Calculated properties

With r²SCAN+rVV10, we obtain for a free-standing (011) film of 8 cation layers cut from polar orthorhombic (Pca21) Hf0.5Zr0.5O2 (polar axis c, Hf and Zr in alternate planes, at +1.5% biaxial strain, with 1 × (OH⁻ added on the positive face and H⁺ added on the negative face) per 39 Å² cell) (remark: not checked against measurements) an eff. coordination no., cation layer 7 from the positive-polarization side of 6.7 and an eff. coordination no., cation layer 8 from the positive-polarization side of 5.2.